crystal & symmetry & functional & bulk modulus [GPa] \\
\hline
CuIrMoW & Pmmm & SevenNet-l3i5 (machine-learned potential) & 290 \\
Mo$_{4}$HfSc & F$\bar{4}$3m & optB88-vdW & 184 \\